Calculated properties

According to PBEsol, Tl6AsPO8 (No. 143) has a volume of 20 Å³/atom.

At the PBEsol level, CaMg3Rh4N4 (I-42m) shows a volume of 14 Å³/atom.